We ran rev-vdW-DF2 on the reaction Ru(Me-amd)2(CO)2(g) + SiCl4(g) → RuSi(s) + 2 CH3NCCH2(g) + 1/4 C2H4(g) + 3/2 HCN(g) + 2 CO(g) + 4 HCl(g) + 1/2 NH3(g) (Me-amd: N,N'-dimethylacetamidinate) (remark: this method missed its lab check, putting depositions too far uphill) and found that its reaction energy (electronic) is 9.74 eV, its reaction free energy ΔG(T = 200 °C, p_i = 1 bar for each gas) is 2.95 eV, its reaction free energy ΔG(T = 300 °C, p_i = 1 bar for each gas) is 1.72 eV and its reaction free energy ΔG(T = 400 °C, p_i = 1 bar for each gas) is 0.49 eV. When an O self-interstitial (Oᵢ) in Mg1 O1 (space group Fm3̄m) (in its lowest form at each charge) is calculated with HSE06 (remark: not checked against measurements), the (0/-2) charge transition level above the VBM at -1.5% hydrostatic volume change is 5.084 eV, the (0/-2) charge transition level above the VBM at +1.5% hydrostatic volume change is 4.851 eV, the charge transition level ε(0/-2) relative to the VBM at -2% biaxial strain in the (001) plane, most favorable defect orientation is 4.950 eV, the charge transition level ε(0/-2) relative to the VBM at +2% biaxial strain in the (001) plane, most favorable defect orientation is 4.593 eV, the CTL (0/-2) from the valence band edge at -1% strain, [110] uniaxial loading, most favourable orientation is 4.988 eV and the CTL (0/-2) from the valence band edge at +1% strain, [110] uniaxial loading, most favourable orientation is 4.876 eV.